Relaxed structures from a DFT study of Co at the coincidence interface of Mo(110) with N-terminated WC-type TaN(0001)

They can include metastable forms and reference structures, such as a clean host or a free molecule. Learned potentials proposed many of the starting structures, and made any amorphous part.

A slab (CoMo88N56Ta42, net moment 1.8 μB), relaxed in r2SCAN with the first 43 atoms held:
187
Lattice="0 7.7175 0 -13.6428 0 0 0 0 34.03" pbc="T T F"
Ta -7.311 0.34 13.397
Ta -13.247 1.516 13.412
Ta -2.503 2.002 13.376
Ta -5.38 2.527 13.371
Ta -8.296 3.112 13.43
Ta -0.578 4.255 13.393
Ta -3.467 4.739 13.373
Ta -6.343 5.292 13.394
Ta -12.262 6.477 13.447
Ta -1.54 6.986 13.381
Ta -4.421 7.488 13.366
Ta -10.272 0.92 13.471
Ta -11.268 3.704 13.487
Ta -9.288 5.874 13.455
N -6.949 1.996 14.668
N -7.91 4.771 14.691
N -5.987 6.945 14.685
N -8.869 7.511 14.684
N -12.034 0.483 14.808
N -1.248 0.929 14.797
N -4.09 1.382 14.767
N -9.873 2.564 14.752
N -13.005 3.226 14.801
N -2.207 3.646 14.785
N -5.044 4.138 14.751
N -0.305 5.943 14.792
N -3.147 6.373 14.777
N -10.993 5.407 14.867
Mo -2.553 1.939 16.229
Mo -5.4 2.187 16.242
Mo -0.736 4.326 16.245
Mo -3.5 4.634 16.224
Mo -1.613 6.983 16.233
Mo -4.436 7.294 16.222
Mo -13.432 1.659 16.27
Mo -9.119 4.539 16.331
Mo -6.352 4.677 16.347
Mo -12.505 6.724 16.314
Mo -10.798 1.793 16.408
Mo -8.129 2.03 16.39
Mo -9.86 7.12 16.394
Mo -7.203 7.239 16.376
Mo -11.783 4.179 16.456
N -1.13 0.949 6.517
N -4.055 1.506 6.498
N -6.982 2.056 6.526
N -12.826 3.148 6.547
N -2.104 3.708 6.507
N -5.03 4.263 6.503
N -7.956 4.809 6.543
N -0.157 5.907 6.531
N -3.079 6.466 6.499
N -6.007 7.019 6.512
N -11.852 0.388 6.557
N -9.904 2.596 6.564
N -10.878 5.349 6.565
N -8.931 7.561 6.554
Ta -2.457 2.037 7.529
Ta -5.387 2.59 7.528
Ta -3.433 4.795 7.524
Ta -6.365 5.344 7.542
Ta -1.482 6.996 7.541
Ta -4.41 7.552 7.521
Ta -7.344 0.38 7.556
Ta -10.271 0.921 7.597
Ta -13.181 1.476 7.572
Ta -8.321 3.133 7.576
Ta -11.241 3.676 7.599
Ta -0.509 4.236 7.557
Ta -9.296 5.885 7.591
Ta -12.211 6.433 7.587
N -1.173 0.915 9.124
N -4.11 1.458 9.104
N -7.05 2.01 9.132
N -2.151 3.668 9.113
N -5.091 4.213 9.109
N -8.026 4.768 9.15
N -0.197 5.879 9.14
N -3.129 6.421 9.106
N -6.071 6.968 9.118
N -11.9 0.367 9.166
N -9.968 2.568 9.173
N -12.867 3.125 9.156
N -10.934 5.325 9.175
N -8.999 7.526 9.162
Ta -7.361 0.352 10.521
Ta -13.203 1.473 10.536
Ta -2.483 2.011 10.494
Ta -5.409 2.554 10.493
Ta -8.336 3.112 10.542
Ta -0.534 4.226 10.519
Ta -3.458 4.762 10.489
Ta -6.385 5.311 10.509
Ta -1.508 6.977 10.504
Ta -4.433 7.515 10.487
Ta -10.284 0.916 10.566
Ta -11.256 3.676 10.572
Ta -9.31 5.872 10.559
Ta -12.229 6.434 10.555
N -4.101 1.441 11.929
N -2.164 3.663 11.943
N -5.073 4.197 11.937
N -3.132 6.407 11.933
N -6.044 6.954 11.939
N -11.914 0.385 12.007
N -1.191 0.92 11.956
N -7.022 2.002 11.95
N -9.959 2.572 12.016
N -12.885 3.145 11.994
N -8.001 4.766 11.974
N -10.94 5.336 12.027
N -0.218 5.894 11.973
N -8.981 7.523 11.99
Mo -0.843 0.586 18.503
Mo -6.306 0.713 18.494
Mo -3.57 0.688 18.469
Mo -1.76 3.199 18.49
Mo -7.243 3.283 18.494
Mo -4.481 3.28 18.477
Mo -13.582 5.704 18.545
Mo -8.168 5.831 18.528
Mo -2.662 5.807 18.475
Mo -5.397 5.857 18.472
Mo -11.799 0.556 18.6
Mo -9.064 0.661 18.606
Mo -12.704 3.115 18.622
Mo -9.974 3.194 18.629
Mo -10.881 5.728 18.613
Mo -5.418 1.977 20.722
Mo -2.686 1.952 20.727
Mo -6.321 4.545 20.742
Mo -3.591 4.54 20.72
Mo -4.502 7.119 20.732
Mo -1.774 7.092 20.735
Mo -13.615 1.932 20.787
Mo -10.87 1.92 20.83
Mo -8.13 1.939 20.793
Mo -11.788 4.49 20.825
Mo -9.045 4.501 20.8
Mo -0.878 4.516 20.762
Mo -12.696 7.064 20.795
Mo -9.955 7.072 20.811
Mo -7.219 7.094 20.767
Mo -3.607 0.662 22.93
Mo -4.508 3.229 22.937
Mo -2.695 5.81 22.941
Mo -11.792 0.646 23.03
Mo -9.047 0.641 23.028
Mo -6.311 0.654 22.98
Mo -0.876 0.658 22.982
Mo -12.71 3.226 23.029
Mo -9.955 3.213 23.042
Mo -7.237 3.225 22.984
Mo -1.801 3.242 22.974
Mo -13.619 5.796 23.01
Mo -10.878 5.786 23.036
Mo -8.146 5.796 23
Mo -5.397 5.781 22.955
Mo -2.725 1.976 25.146
Co -3.588 4.531 25.054
Mo -5.38 1.96 25.177
Mo -6.288 4.481 25.151
Mo -7.208 7.04 25.189
Mo -4.496 7.034 25.219
Mo -1.821 7.115 25.183
Mo -10.878 1.93 25.291
Mo -8.096 1.88 25.274
Mo 0 1.956 25.263
Mo -11.793 4.503 25.287
Mo -9.034 4.476 25.274
Mo -0.944 4.553 25.26
Mo -12.714 7.085 25.281
Mo -9.961 7.059 25.286
Mo -2.02 3.317 27.205
Mo -2.977 6.096 27.244
Mo -9.018 0.609 27.342
Mo -0.975 0.673 27.298
Mo -7.099 3.081 27.303
Mo -4.915 4.592 27.282
Mo -8.029 5.741 27.306
Mo -0.023 5.812 27.326
Mo -5.997 0.04 27.36
Mo -11.818 0.654 27.376
Mo -4.012 1.381 27.37
Mo -12.764 3.224 27.354
Mo -9.934 3.202 27.366
Mo -10.857 5.774 27.376

A slab (Mo89N56Ta42), relaxed in r2SCAN with the first 43 atoms held:
187
Lattice="0 7.7175 0 -13.6428 0 0 0 0 34.03" pbc="T T F"
Ta -7.311 0.34 13.397
Ta -13.247 1.516 13.412
Ta -2.503 2.002 13.376
Ta -5.38 2.527 13.371
Ta -8.296 3.112 13.43
Ta -0.578 4.255 13.393
Ta -3.467 4.739 13.373
Ta -6.343 5.292 13.394
Ta -12.262 6.477 13.447
Ta -1.54 6.986 13.381
Ta -4.421 7.488 13.366
Ta -10.272 0.92 13.471
Ta -11.268 3.704 13.487
Ta -9.288 5.874 13.455
N -6.949 1.996 14.668
N -7.91 4.771 14.691
N -5.987 6.945 14.685
N -8.869 7.511 14.684
N -12.034 0.483 14.808
N -1.248 0.929 14.797
N -4.09 1.382 14.767
N -9.873 2.564 14.752
N -13.005 3.226 14.801
N -2.207 3.646 14.785
N -5.044 4.138 14.751
N -0.305 5.943 14.792
N -3.147 6.373 14.777
N -10.993 5.407 14.867
Mo -2.553 1.939 16.229
Mo -5.4 2.187 16.242
Mo -0.736 4.326 16.245
Mo -3.5 4.634 16.224
Mo -1.613 6.983 16.233
Mo -4.436 7.294 16.222
Mo -13.432 1.659 16.27
Mo -9.119 4.539 16.331
Mo -6.352 4.677 16.347
Mo -12.505 6.724 16.314
Mo -10.798 1.793 16.408
Mo -8.129 2.03 16.39
Mo -9.86 7.12 16.394
Mo -7.203 7.239 16.376
Mo -11.783 4.179 16.456
N -1.131 0.949 6.517
N -4.055 1.506 6.498
N -6.983 2.056 6.526
N -12.826 3.148 6.547
N -2.105 3.708 6.507
N -5.031 4.263 6.503
N -7.957 4.809 6.543
N -0.157 5.907 6.531
N -3.08 6.466 6.5
N -6.007 7.019 6.512
N -11.853 0.388 6.557
N -9.905 2.596 6.564
N -10.879 5.349 6.565
N -8.931 7.561 6.554
Ta -2.457 2.037 7.53
Ta -5.387 2.59 7.528
Ta -3.433 4.795 7.524
Ta -6.365 5.344 7.542
Ta -1.482 6.996 7.541
Ta -4.41 7.551 7.522
Ta -7.344 0.38 7.556
Ta -10.27 0.921 7.597
Ta -13.181 1.476 7.572
Ta -8.321 3.133 7.576
Ta -11.241 3.676 7.6
Ta -0.509 4.236 7.557
Ta -9.296 5.885 7.591
Ta -12.211 6.433 7.588
N -1.173 0.915 9.124
N -4.109 1.458 9.104
N -7.05 2.009 9.132
N -2.151 3.668 9.113
N -5.091 4.213 9.109
N -8.026 4.767 9.15
N -0.197 5.879 9.14
N -3.129 6.421 9.106
N -6.071 6.968 9.118
N -11.9 0.367 9.166
N -9.968 2.568 9.173
N -12.867 3.125 9.156
N -10.934 5.325 9.175
N -8.999 7.525 9.162
Ta -7.361 0.352 10.521
Ta -13.203 1.473 10.536
Ta -2.483 2.011 10.494
Ta -5.409 2.554 10.493
Ta -8.336 3.112 10.542
Ta -0.533 4.226 10.519
Ta -3.458 4.762 10.489
Ta -6.385 5.311 10.509
Ta -1.508 6.977 10.504
Ta -4.433 7.515 10.487
Ta -10.284 0.916 10.566
Ta -11.256 3.676 10.572
Ta -9.31 5.872 10.559
Ta -12.229 6.434 10.555
N -4.101 1.441 11.929
N -2.164 3.663 11.944
N -5.073 4.197 11.936
N -3.132 6.407 11.932
N -6.044 6.954 11.939
N -11.914 0.385 12.007
N -1.191 0.92 11.955
N -7.022 2.002 11.95
N -9.959 2.572 12.016
N -12.885 3.145 11.994
N -8.001 4.765 11.974
N -10.94 5.336 12.027
N -0.218 5.894 11.973
N -8.981 7.523 11.99
Mo -0.848 0.583 18.503
Mo -6.303 0.713 18.498
Mo -3.575 0.69 18.47
Mo -1.766 3.2 18.492
Mo -7.241 3.283 18.493
Mo -4.48 3.281 18.482
Mo -13.588 5.703 18.544
Mo -8.165 5.83 18.528
Mo -2.667 5.806 18.476
Mo -5.396 5.856 18.477
Mo -11.801 0.552 18.594
Mo -9.064 0.66 18.601
Mo -12.711 3.113 18.621
Mo -9.971 3.194 18.624
Mo -10.881 5.728 18.61
Mo -2.694 1.949 20.741
Mo -5.417 1.978 20.733
Mo -6.317 4.544 20.75
Mo -3.601 4.536 20.739
Mo -4.501 7.116 20.739
Mo -1.785 7.088 20.742
Mo -13.613 1.931 20.775
Mo -10.869 1.918 20.818
Mo -8.127 1.944 20.79
Mo -11.787 4.492 20.812
Mo -9.041 4.502 20.792
Mo -0.887 4.515 20.764
Mo -12.701 7.065 20.787
Mo -9.95 7.072 20.805
Mo -7.223 7.095 20.763
Mo -11.789 0.644 23.01
Mo -9.047 0.646 23.012
Mo -0.883 0.639 22.975
Mo -6.323 0.664 22.981
Mo -3.607 0.657 22.955
Mo -12.71 3.215 23.01
Mo -9.957 3.217 23.021
Mo -7.236 3.232 22.994
Mo -4.505 3.244 22.972
Mo -1.791 3.213 22.981
Mo -13.612 5.787 22.988
Mo -10.877 5.79 23.017
Mo -8.132 5.8 23.014
Mo -5.422 5.812 22.979
Mo -2.71 5.787 22.978
Mo -5.42 1.929 25.16
Mo -13.613 1.956 25.217
Mo -2.723 1.957 25.211
Mo -6.296 4.481 25.237
Mo -0.905 4.541 25.231
Mo -7.231 7.063 25.22
Mo -4.475 7.071 25.218
Mo -1.78 7.096 25.158
Mo -10.876 1.938 25.258
Mo -8.129 1.912 25.264
Mo -11.789 4.512 25.251
Mo -9.052 4.505 25.253
Mo -3.599 4.514 25.25
Mo -12.713 7.104 25.259
Mo -9.966 7.078 25.261
Mo -6.24 0.573 27.35
Mo -0.964 0.724 27.347
Mo -12.724 3.238 27.346
Mo -7.212 3.154 27.32
Mo -1.703 3.307 27.316
Mo -5.505 5.712 27.32
Mo -13.635 5.861 27.319
Mo -9.049 0.614 27.367
Mo -11.804 0.678 27.366
Mo -9.938 3.232 27.368
Mo -10.912 5.778 27.366
Mo -8.124 5.77 27.352
Mo -4.04 1.811 27.517
Mo -3.164 7.199 27.519

A slab (CoMo88N56Ta42, net moment 1.8 μB), relaxed in r2SCAN with the first 43 atoms held:
187
Lattice="0 7.7175 0 -13.6428 0 0 0 0 34.03" pbc="T T F"
Ta -7.311 0.34 13.397
Ta -13.247 1.516 13.412
Ta -2.503 2.002 13.376
Ta -5.38 2.527 13.371
Ta -8.296 3.112 13.43
Ta -0.578 4.255 13.393
Ta -3.467 4.739 13.373
Ta -6.343 5.292 13.394
Ta -12.262 6.477 13.447
Ta -1.54 6.986 13.381
Ta -4.421 7.488 13.366
Ta -10.272 0.92 13.471
Ta -11.268 3.704 13.487
Ta -9.288 5.874 13.455
N -6.949 1.996 14.668
N -7.91 4.771 14.691
N -5.987 6.945 14.685
N -8.869 7.511 14.684
N -12.034 0.483 14.808
N -1.248 0.929 14.797
N -4.09 1.382 14.767
N -9.873 2.564 14.752
N -13.005 3.226 14.801
N -2.207 3.646 14.785
N -5.044 4.138 14.751
N -0.305 5.943 14.792
N -3.147 6.373 14.777
N -10.993 5.407 14.867
Mo -2.553 1.939 16.229
Mo -5.4 2.187 16.242
Mo -0.736 4.326 16.245
Mo -3.5 4.634 16.224
Mo -1.613 6.983 16.233
Mo -4.436 7.294 16.222
Mo -13.432 1.659 16.27
Mo -9.119 4.539 16.331
Mo -6.352 4.677 16.347
Mo -12.505 6.724 16.314
Mo -10.798 1.793 16.408
Mo -8.129 2.03 16.39
Mo -9.86 7.12 16.394
Mo -7.203 7.239 16.376
Mo -11.783 4.179 16.456
N -1.13 0.949 6.517
N -4.055 1.506 6.498
N -6.982 2.057 6.526
N -12.826 3.148 6.547
N -2.104 3.708 6.507
N -5.031 4.263 6.503
N -7.957 4.81 6.543
N -0.157 5.907 6.531
N -3.08 6.466 6.5
N -6.007 7.019 6.512
N -11.853 0.388 6.557
N -9.904 2.596 6.564
N -10.878 5.349 6.565
N -8.931 7.561 6.554
Ta -2.457 2.037 7.529
Ta -5.387 2.59 7.528
Ta -3.432 4.795 7.524
Ta -6.365 5.345 7.542
Ta -1.482 6.996 7.541
Ta -4.409 7.552 7.521
Ta -7.344 0.381 7.556
Ta -10.27 0.921 7.597
Ta -13.18 1.475 7.572
Ta -8.321 3.133 7.576
Ta -11.241 3.676 7.599
Ta -0.509 4.236 7.557
Ta -9.297 5.885 7.591
Ta -12.211 6.433 7.588
N -1.173 0.915 9.124
N -4.11 1.458 9.104
N -7.05 2.01 9.132
N -2.151 3.668 9.113
N -5.091 4.213 9.109
N -8.026 4.767 9.15
N -0.197 5.879 9.14
N -3.129 6.421 9.106
N -6.071 6.968 9.118
N -11.9 0.367 9.166
N -9.968 2.568 9.173
N -12.867 3.125 9.156
N -10.934 5.325 9.175
N -8.999 7.526 9.162
Ta -7.361 0.352 10.521
Ta -13.203 1.473 10.536
Ta -2.483 2.011 10.494
Ta -5.409 2.554 10.493
Ta -8.336 3.112 10.542
Ta -0.533 4.226 10.519
Ta -3.458 4.762 10.489
Ta -6.385 5.311 10.509
Ta -1.508 6.977 10.504
Ta -4.433 7.515 10.487
Ta -10.284 0.916 10.566
Ta -11.256 3.676 10.572
Ta -9.31 5.872 10.559
Ta -12.229 6.434 10.555
N -4.101 1.441 11.929
N -2.164 3.663 11.944
N -5.073 4.197 11.937
N -3.132 6.407 11.933
N -6.044 6.954 11.939
N -11.914 0.385 12.007
N -1.191 0.92 11.956
N -7.022 2.002 11.951
N -9.959 2.572 12.016
N -12.885 3.145 11.994
N -8.001 4.765 11.974
N -10.94 5.336 12.027
N -0.218 5.893 11.973
N -8.981 7.523 11.99
Mo -0.846 0.586 18.501
Mo -6.305 0.713 18.496
Mo -3.576 0.688 18.474
Mo -1.765 3.198 18.495
Mo -7.242 3.281 18.496
Mo -4.483 3.281 18.482
Mo -13.586 5.703 18.544
Mo -8.165 5.828 18.526
Mo -2.665 5.808 18.475
Mo -5.4 5.857 18.479
Mo -11.801 0.553 18.596
Mo -9.061 0.659 18.606
Mo -12.707 3.114 18.62
Mo -9.973 3.193 18.625
Mo -10.877 5.729 18.612
Mo -5.415 1.982 20.734
Mo -2.689 1.952 20.73
Mo -3.604 4.54 20.729
Mo -4.502 7.122 20.731
Mo -1.787 7.085 20.741
Mo -13.613 1.924 20.776
Mo -10.861 1.916 20.82
Mo -8.126 1.946 20.792
Mo -11.789 4.488 20.815
Mo -9.033 4.502 20.795
Mo -6.318 4.549 20.755
Mo -0.885 4.51 20.761
Mo -12.702 7.064 20.785
Mo -9.951 7.067 20.799
Mo -7.221 7.101 20.769
Mo -11.787 0.642 23.012
Mo -9.035 0.65 23.028
Mo -0.883 0.648 22.98
Mo -6.322 0.657 22.991
Mo -3.61 0.657 22.958
Mo -12.703 3.216 23.002
Mo -9.957 3.217 23.023
Mo -7.23 3.224 23.007
Mo -4.509 3.227 22.965
Mo -1.799 3.224 22.978
Mo -13.617 5.789 22.989
Mo -10.869 5.79 23.01
Mo -8.141 5.796 23.01
Mo -5.428 5.789 22.981
Mo -2.701 5.798 22.97
Mo -13.615 1.936 25.237
Mo -2.694 1.933 25.206
Mo -5.44 1.962 25.239
Mo -11.788 4.514 25.229
Mo -6.331 4.489 25.228
Mo -3.622 4.525 25.228
Mo -0.88 4.505 25.23
Mo -12.704 7.077 25.236
Mo -9.961 7.082 25.245
Mo -7.198 7.068 25.249
Mo -4.491 7.106 25.189
Mo -1.785 7.08 25.214
Mo -10.873 1.938 25.253
Mo -8.129 1.928 25.27
Mo -9.025 4.495 25.259
Co -5.38 5.864 27.197
Mo -9.044 0.572 27.322
Mo -6.311 0.631 27.3
Mo -3.631 0.609 27.322
Mo -0.901 0.68 27.346
Mo -10.069 3.232 27.344
Mo -4.44 3.227 27.305
Mo -1.849 3.22 27.348
Mo -8.143 5.824 27.304
Mo -2.673 5.811 27.33
Mo -11.802 0.596 27.361
Mo -12.669 3.21 27.362
Mo -13.62 5.765 27.35
Mo -10.882 5.774 27.362

A slab (CoMo89N56Ta42, net moment 2.2 μB), relaxed in r2SCAN with the first 43 atoms held:
188
Lattice="0 7.7175 0 -13.6428 0 0 0 0 34.03" pbc="T T F"
Ta -7.311 0.34 13.397
Ta -13.247 1.516 13.412
Ta -2.503 2.002 13.376
Ta -5.38 2.527 13.371
Ta -8.296 3.112 13.43
Ta -0.578 4.255 13.393
Ta -3.467 4.739 13.373
Ta -6.343 5.292 13.394
Ta -12.262 6.477 13.447
Ta -1.54 6.986 13.381
Ta -4.421 7.488 13.366
Ta -10.272 0.92 13.471
Ta -11.268 3.704 13.487
Ta -9.288 5.874 13.455
N -6.949 1.996 14.668
N -7.91 4.771 14.691
N -5.987 6.945 14.685
N -8.869 7.511 14.684
N -12.034 0.483 14.808
N -1.248 0.929 14.797
N -4.09 1.382 14.767
N -9.873 2.564 14.752
N -13.005 3.226 14.801
N -2.207 3.646 14.785
N -5.044 4.138 14.751
N -0.305 5.943 14.792
N -3.147 6.373 14.777
N -10.993 5.407 14.867
Mo -2.553 1.939 16.229
Mo -5.4 2.187 16.242
Mo -0.736 4.326 16.245
Mo -3.5 4.634 16.224
Mo -1.613 6.983 16.233
Mo -4.436 7.294 16.222
Mo -13.432 1.659 16.27
Mo -9.119 4.539 16.331
Mo -6.352 4.677 16.347
Mo -12.505 6.724 16.314
Mo -10.798 1.793 16.408
Mo -8.129 2.03 16.39
Mo -9.86 7.12 16.394
Mo -7.203 7.239 16.376
Mo -11.783 4.179 16.456
N -1.13 0.949 6.517
N -4.054 1.506 6.498
N -6.982 2.056 6.526
N -12.825 3.148 6.547
N -2.104 3.709 6.507
N -5.03 4.263 6.503
N -7.956 4.81 6.542
N -0.156 5.908 6.531
N -3.079 6.466 6.499
N -6.006 7.019 6.512
N -11.852 0.388 6.557
N -9.904 2.596 6.564
N -10.878 5.349 6.565
N -8.93 7.561 6.554
Ta -2.457 2.037 7.529
Ta -5.387 2.59 7.528
Ta -3.432 4.795 7.524
Ta -6.365 5.344 7.542
Ta -1.482 6.996 7.541
Ta -4.409 7.552 7.521
Ta -7.343 0.38 7.556
Ta -10.27 0.921 7.597
Ta -13.18 1.476 7.572
Ta -8.321 3.133 7.576
Ta -11.241 3.676 7.599
Ta -0.509 4.236 7.557
Ta -9.296 5.885 7.591
Ta -12.211 6.433 7.587
N -1.173 0.915 9.124
N -4.11 1.458 9.104
N -7.05 2.009 9.132
N -2.151 3.668 9.113
N -5.091 4.213 9.109
N -8.026 4.767 9.15
N -0.197 5.879 9.139
N -3.129 6.421 9.106
N -6.071 6.968 9.118
N -11.9 0.367 9.166
N -9.968 2.568 9.173
N -12.867 3.125 9.156
N -10.934 5.325 9.175
N -8.999 7.526 9.162
Ta -7.361 0.352 10.521
Ta -13.203 1.473 10.536
Ta -2.483 2.011 10.494
Ta -5.409 2.554 10.493
Ta -8.336 3.112 10.542
Ta -0.534 4.226 10.519
Ta -3.458 4.762 10.489
Ta -6.385 5.311 10.509
Ta -1.508 6.977 10.504
Ta -4.433 7.515 10.487
Ta -10.284 0.916 10.566
Ta -11.256 3.676 10.572
Ta -9.31 5.872 10.559
Ta -12.229 6.434 10.555
N -4.101 1.441 11.929
N -2.164 3.663 11.943
N -5.074 4.197 11.937
N -3.132 6.407 11.933
N -6.044 6.954 11.939
N -11.914 0.385 12.007
N -1.191 0.92 11.956
N -7.023 2.002 11.95
N -9.959 2.572 12.016
N -12.886 3.145 11.994
N -8.001 4.765 11.974
N -10.94 5.336 12.027
N -0.218 5.894 11.973
N -8.982 7.523 11.99
Mo -0.847 0.585 18.499
Mo -6.304 0.713 18.494
Mo -3.575 0.688 18.473
Mo -1.766 3.199 18.495
Mo -7.24 3.283 18.495
Mo -4.483 3.28 18.481
Mo -13.589 5.704 18.544
Mo -8.165 5.828 18.525
Mo -2.665 5.804 18.478
Mo -5.4 5.856 18.478
Mo -11.803 0.551 18.594
Mo -9.06 0.662 18.605
Mo -12.706 3.113 18.619
Mo -9.974 3.196 18.624
Mo -10.877 5.729 18.611
Mo -5.414 1.982 20.741
Mo -2.688 1.953 20.736
Mo -3.602 4.541 20.728
Mo -4.5 7.121 20.735
Mo -1.788 7.085 20.742
Mo -13.617 1.923 20.776
Mo -10.865 1.92 20.818
Mo -8.124 1.945 20.785
Mo -11.797 4.488 20.81
Mo -9.035 4.502 20.797
Mo -6.315 4.549 20.76
Mo -0.881 4.51 20.763
Mo -12.701 7.063 20.787
Mo -9.952 7.065 20.8
Mo -7.216 7.103 20.77
Mo -11.791 0.645 23.003
Mo -3.602 0.646 22.957
Mo -0.878 0.647 22.986
Mo -9.044 0.659 23.008
Mo -6.321 0.66 22.984
Mo -12.702 3.216 23.002
Mo -9.964 3.227 23.009
Mo -7.221 3.243 23.009
Mo -4.508 3.221 22.976
Mo -1.802 3.224 22.979
Mo -13.617 5.79 23
Mo -10.865 5.796 23.014
Mo -8.134 5.808 23.008
Mo -5.425 5.788 22.981
Mo -2.693 5.793 22.968
Mo -13.624 1.916 25.211
Mo -8.154 1.946 25.186
Mo -2.691 1.948 25.196
Mo -5.434 1.955 25.214
Mo -11.787 4.503 25.245
Mo -3.621 4.536 25.225
Mo -0.875 4.507 25.236
Mo -12.693 7.076 25.247
Mo -9.949 7.089 25.198
Mo -7.197 7.076 25.231
Mo -4.493 7.091 25.165
Mo -1.786 7.086 25.244
Mo -10.869 1.916 25.258
Mo -9.027 4.488 25.254
Mo -6.321 4.522 25.27
Mo -8.995 0.584 27.348
Mo -3.686 0.7 27.34
Mo -0.88 0.674 27.338
Mo -4.419 3.269 27.308
Mo -8.236 5.681 27.336
Mo -2.697 5.844 27.317
Mo -11.787 0.625 27.374
Mo -12.698 3.197 27.38
Mo -9.993 3.175 27.412
Mo -1.817 3.242 27.352
Mo -13.626 5.763 27.432
Mo -10.836 5.799 27.362
Mo -6.774 1.798 27.518
Mo -5.897 7.19 27.528
Co -11.769 4.509 29.134
